Computed values

Calculations on trigonal Cd3Hg2ZnTe6 (P3m1, trigonal) (+2.4% biaxial strain in the (0001) plane, other dimensions held) with DFT (PBEsol) yield a computed smallest direct gap of 0.216 eV.

With PBEsol+DMFT, we obtain for tetragonal Co3AgCu3 (I4mm, tetragonal) a computed band gap of 0.00 eV.